Calculated properties

PBE0-D3(BJ)//ωB97X-D3(BJ) gives the gas-phase dissociative electron attachment e⁻ + TeBr(NH2) → TeBr⁻ + NH2 (remark: not checked against measurements) a 0 K thermochemical threshold energy of -0.01 eV. PBE0-D3(BJ)//ωB97X-D3(BJ) predicts that the gas-phase ion-pair formation e⁻ + TiCl(OMe)3 → TiCl(OMe)2⁺ + OCH3⁻ + e⁻ (remark: not checked against measurements) has a 0 K thermochemical threshold energy of 9.81 eV. CCSD(T)//ωB97X-D3(BJ) predicts that the gas-phase dissociative ionization e⁻ + SiHFClBr → SiHClBr⁺ + F + 2 e⁻ (remark: not checked against measurements) has a 0 K thermochemical threshold energy of 14.31 eV. B2GP-PLYP-D3(BJ)//ωB97X-D3(BJ) gives the reaction AlH₂(NH₃)(g) + e⁻ → AlH(NH₃)⁺(g) + H(g) + 2e⁻ (remark: not checked against measurements) a 0 K thermochemical threshold energy of 8.91 eV.